Computed values

Calculations on a C atom (in C6H18N3V; bonded to 3 H and N; one of 6 alike) of the adsorbed product of the step Si-H* + V(NMe2)4 → Si-V(NMe2)3* + HNMe2 on dimerized Si(100) (2×1) with a monolayer of H, one on each dimer atom (coverage 0.85 per nm²) with r2SCAN on r2SCAN+rVV10 geometries (remark: the product may have lower forms) yield a net Bader charge of the carbon atom in the ground state of 0.43 e, a final-state partial charge on C from Bader analysis, including the charge of the core hole of -0.74 e, a ΔN_Bader of the adsorbate (core-hole state minus ground state, overestimates charge transfer) of 0.23 and a full span of initial-state C 1s XPS shifts within the set of like atoms (highest − lowest) of 0.13 eV. With r2SCAN on r2SCAN+rVV10 geometries, we obtain for a surface C atom (bonded to 3 Si, and to C of the adsorbate; level with the adsorbate-free surface's top heavy atom) beside intact adsorbed aniline on bare 4H-SiC(11-20) (coverage 0.93 per nm²) a net Bader charge of the carbon atom in the ground state of -2.00 e and a final-state partial charge on C from Bader analysis, including the charge of the core hole of -1.96 e. Calculations on a C atom (in C7H17HfN2O2; bonded to 3 H and C; one of 2 alike) of the adsorbed product of the step O-Hf(NEtMe)3* + HCOOH → O-Hf(NEtMe)2(O2CH)* + HNEtMe (earlier: Hf(NEtMe)4 binds at O-H and loses NEtMe as HNEtMe) on α-cristobalite SiO2(101) with 4.9 single silanols per nm² (coverage 0.61 per nm²) with r2SCAN on r2SCAN+rVV10 geometries (remark: the product may have lower forms) yield a net Bader charge of the carbon atom in the ground state of 0.08 e, a final-state partial charge on C from Bader analysis, including the charge of the core hole of -1.08 e, a ΔN_Bader of the adsorbate (core-hole state minus ground state, overestimates charge transfer) of 0.06 and a full span of initial-state C 1s XPS shifts within the set of like atoms (highest − lowest) of 0.28 eV. Calculations on a C atom (in C2H6Al; bonded to 3 H and Al; C-Al 1.96 Å) of reacted AlMe3 (split into C2H6Al (on O) and CH3 (on Zn)) on hydroxylated w-ZnO(0001) with a bridging OH coverage of 5.6 nm⁻² (coverage 0.92 per nm²) with r2SCAN on r2SCAN+rVV10 geometries (remark: the slab has an unscreened polarization field; other products may be lower) yield a net Bader charge of the carbon atom in the ground state of -0.68 e, a final-state partial charge on C from Bader analysis, including the charge of the core hole of -1.34 e and a ΔN_Bader of the adsorbate (core-hole state minus ground state, overestimates charge transfer) of 0.15. Calculations on a C atom (in a molecule with no bond to the surface; bonded to H, 2 C and Hf; one of 10 alike) of intact adsorbed HfCp2Cl2 on β-Si3N4(0001) with 6.0 NH2 and 6.0 NH per nm² (coverage 0.67 per nm²) with r2SCAN on r2SCAN+rVV10 geometries yield a net Bader charge of the carbon atom in the ground state of -0.22 e, a final-state partial charge on C from Bader analysis, including the charge of the core hole of -1.28 e, a ΔN_Bader of the adsorbate (core-hole state minus ground state, overestimates charge transfer) of 0.06 and a full span of initial-state C 1s XPS shifts within the set of like atoms (highest − lowest) of 0.20 eV. Calculations on a C atom (in C16H40N4Ta, which has no bond to the surface; bonded to 2 H, N and C; one of 6 alike) of reacted Ta(NtBu)(NEt2)3 (turned into C16H40N4Ta (with H from the slab, with no bond to the surface)) on Ru(0001) surface with a monolayer of hydrogen adsorbed at fcc hollow sites (coverage 0.63 per nm²) with r2SCAN on r2SCAN+rVV10 geometries (remark: other products may be lower; the hole is probably overscreened in this small cell; a charge-transfer final state, so the main line may lie higher) yield a final-state partial charge on C from Bader analysis, including the charge of the core hole of -0.76 e and a ΔN_Bader of the adsorbate (core-hole state minus ground state, overestimates charge transfer) of 0.48. Calculations on a C atom (bonded to 3 H and C) of intact adsorbed EtSH on bare Cu2O (111) substrate (coverage 0.81 per nm²) with r2SCAN on r2SCAN+rVV10 geometries (remark: another termination may be more stable; the surface is metastable, as it has a lower form) yield a net Bader charge of the carbon atom in the ground state of -0.06 e, a final-state partial charge on C from Bader analysis, including the charge of the core hole of -1.11 e and a ΔN_Bader of the adsorbate (core-hole state minus ground state, overestimates charge transfer) of 0.19. Calculations on a C atom (in C8H25N4Sn; bonded to 3 H and N; one of 8 alike) of reacted Sn(NMe2)4 (turned into C8H25N4Sn (with H from the slab, on Hf and O)) on hydroxylated monoclinic HfO2(001), with 7.6 bridging OH per nm² (coverage 0.95 per nm²) with r2SCAN on r2SCAN+rVV10 geometries (remark: other products may be lower) yield a net Bader charge of the carbon atom in the ground state of 0.40 e, a final-state partial charge on C from Bader analysis, including the charge of the core hole of -0.73 e, a ΔN_Bader of the adsorbate (core-hole state minus ground state, overestimates charge transfer) of 0.15 and a full span of initial-state C 1s XPS shifts within the set of like atoms (highest − lowest) of 1.02 eV. With r2SCAN on r2SCAN+rVV10 geometries, we obtain for a C atom (bonded to H and 2 C) of intact adsorbed 2,2,6,6-tetramethyl-3,5-heptanedione (enol) on Cu(111) (clean surface) (coverage 0.67 per nm²) a net Bader charge of the carbon atom in the ground state of 0.06 e, a final-state partial charge on C from Bader analysis, including the charge of the core hole of -1.28 e and a ΔN_Bader of the adsorbate (core-hole state minus ground state, overestimates charge transfer) of 0.62. Calculations on a C atom (in CH3Al; bonded to 3 H and Al) of reacted AlMeCl2 (split into CH3Al (on Mo) and 2 × Cl (on Mo)) on Mo(110) (clean surface) (coverage 0.89 per nm²) with r2SCAN on r2SCAN+rVV10 geometries (remark: other products may be lower; a charge-transfer final state, so the main line may lie higher) yield a final-state partial charge on C from Bader analysis, including the charge of the core hole of -1.38 e and a ΔN_Bader of the adsorbate (core-hole state minus ground state, overestimates charge transfer) of 0.91. Calculations on a C atom (in a molecule with no bond to the surface; bonded to 3 H and Pt; one of 3 alike) of intact adsorbed Pt(MeCp)Me3 on bare NiAl (110) substrate (coverage 1.08 per nm²) with r2SCAN on r2SCAN+rVV10 geometries yield a net Bader charge of the carbon atom in the ground state of -0.09 e. With r2SCAN on r2SCAN+rVV10 geometries, we obtain for a C atom (bonded to H, 2 C and Mg; one of 2 alike) of intact adsorbed MgCp2 on bare W(110) (coverage 0.88 per nm²) (remark: partly dissociated, with a bond stretched by over 18%) a net Bader charge of the carbon atom in the ground state of -0.24 e, a final-state partial charge on C from Bader analysis, including the charge of the core hole of -1.35 e and a ΔN_Bader of the adsorbate (core-hole state minus ground state, overestimates charge transfer) of 0.77. With r2SCAN on r2SCAN+rVV10 geometries, we obtain for a C atom (in C4H10Al; bonded to 3 H and C; one of 2 alike) of the adsorbed product of the step O-H* + AlEt3 → O-AlEt2* + C2H6 on hydroxylated h-La2O3(0001) with 10.0 OH nm⁻² (coverage 0.83 per nm²) (remark: one of several forms of this termination; the surface is metastable, as it has a lower form; the product may have lower forms) a net Bader charge of the carbon atom in the ground state of 0.02 e and a full span of initial-state C 1s XPS shifts within the set of like atoms (highest − lowest) of 0.19 eV. With r2SCAN on r2SCAN+rVV10 geometries, we obtain for a C atom (bonded to 2 H, O and C; one of 4 alike) of intact adsorbed Si(OEt)4 on ZrO2(-111) (monoclinic, hydroxylated, bridging OH at 4.5 nm⁻²) (coverage 0.75 per nm²) (remark: a bond of the surface opens) a net Bader charge of the carbon atom in the ground state of 0.47 e, a final-state partial charge on C from Bader analysis, including the charge of the core hole of -0.59 e, a ΔN_Bader of the adsorbate (core-hole state minus ground state, overestimates charge transfer) of 0.12 and a full span of initial-state C 1s XPS shifts within the set of like atoms (highest − lowest) of 0.42 eV. Calculations on a C atom (bonded to 3 H and O; one of 4 alike) of intact adsorbed Hf(OMe)4 on (111)-oriented TiN with one NH on every N site of the next growth layer (coverage 1.08 per nm²) with r2SCAN on r2SCAN+rVV10 geometries (remark: an idealized termination; the hole is probably overscreened in this small cell) yield a final-state partial charge on C from Bader analysis, including the charge of the core hole of -0.55 e and a ΔN_Bader of the adsorbate (core-hole state minus ground state, overestimates charge transfer) of 0.37. Calculations on a C atom (in C5O5W; bonded to O and W; one of 5 alike) of reacted W(CO)6 (split into C5O5W (on Ge) and CO (on Ge)) on adsorbate-free Ge(100) with buckled Ge-Ge dimers in a p(2×2) arrangement (coverage 0.78 per nm²) with r2SCAN on r2SCAN+rVV10 geometries (remark: other products may be lower) yield a net Bader charge of the carbon atom in the ground state of 0.80 e and a full span of initial-state C 1s XPS shifts within the set of like atoms (highest − lowest) of 0.40 eV.